| Crystal | Case | Functional | Wiberg bond order between the central Sc and the leaving O | IAO atomic charge at the Sc centre [e] | IAO atomic charge on the departing O atom [e] | Sc-Cl WBO (newly formed bond) |
|---|---|---|---|---|---|---|
| second intermediate in the aqueous cleavage of the Sc-O bond of Sc(OH)2(H2O)-OSi(OH)3 (a cluster model of a silicate of Sc) by HCl | 3 further explicit waters, etchant at 1 mol/L, its parts already together, a path on which the metal first binds the new group; at this point: with the bond whole and a new group other than water on the metal | ωB97M-V/SMD//B3LYP-D4 | 0.24 | 1.26 | -0.87 | 0.60 |